Compound, System, Method, Remark, Result
non-crystalline In-Ga oxide of metal composition In:Ga = 3:1, "O atom (neighbours Ga at 1.89 Å (which has 5 O), In at 2.16 Å (5 O), In at 2.22 Å (6 O), In at 2.25 Å (5 O); 3.89 Å from the defect) at an O vacancy (charge +2; the missing O was bonded to 1 In and 2 Ga; nearest metals Ga at 2.1 Å, In at 2.3 Å, Ga at 2.8 Å, In at 3.4 Å and Ga at 3.4 Å), smeared by 1 eV, energy axis anchored to the peak position measured for ZnO", r²SCAN with a full core hole, not checked against measurements; a learned potential made the glass; includes a lasting rearrangement of the glass, peak cross-section of the O K-edge absorption (1st of 4 peaks) 0.96 Mb; peak cross-section of the O K-edge absorption (2nd of 4 peaks) 0.83 Mb; peak cross-section of the O K-edge absorption (3rd of 4 peaks) 0.81 Mb; peak cross-section of the O K-edge absorption (4th of 4 peaks) 0.63 Mb
glassy InGaZnO4, "O atom (neighbours Ga at 1.83 Å (which has 5 O), In at 2.08 Å (6 O), In at 2.25 Å (6 O)), defect-free, melt-quenched sample 3, broadened by 1 eV, energy scale aligned to the experimental peak of ZnO", LAK with a full core hole on r²SCAN geometries, not checked against measurements; a learned potential made the glass, peak cross-section of the O K-edge absorption (1st of 3 peaks) 1.20 Mb; peak cross-section of the O K-edge absorption (2nd of 3 peaks) 0.56 Mb; peak cross-section of the O K-edge absorption (3rd of 3 peaks) 0.59 Mb